First-principles data

| crystal | symmetry | functional | mean electron effective mass [electron masses] |
|---|---|---|---|
| Sr<sub>2</sub>LaTaO<sub>6</sub> | R-3 | DFT-LDA | 0.66 |